Calculated properties

compound  space group  theory  result
CaHf4O9  #12  r2SCAN  density 8.72 g/cc; signed distance to the hull of all other phases (positive above) 120 meV/atom; cohesive energy 7.42 eV/atom
Ba2ErV3O11  #14  r2SCAN+U  density 5.03 g/cc; signed distance to the hull of all other phases (positive above) 11 meV/atom